Computed values

a (110)-oriented orthorhombic CsHO surface (space group Pnma, No. 62) (9.2 Å thick) was studied in HISS (remark: doubtful: it includes the strain energy of another functional's geometry), where its surface energy per unit area equals 0.1 J/m2. Within hybrid DFT (HSE06), a (110)-oriented tetragonal Ag₅Al₂ surface (space group I4/mmm, No. 139) (4.3 Å thick) (remark: doubtful: it includes the strain energy of another functional's geometry) is found to have a surface energy per unit area of 0.9 J/m2. Sn substituting for Zn in Mg4Au2Zn (space group R-3m) (1 in 7) was studied in mBEEF, where its DOS within ~0.4 eV of E_F equals 0.296 states/eV per atom. The (110) surface of CuPtSb (space group F-43m) (8.6 Å film) was studied in DFT-PBEsol, where its workfunction equals 4.9 eV.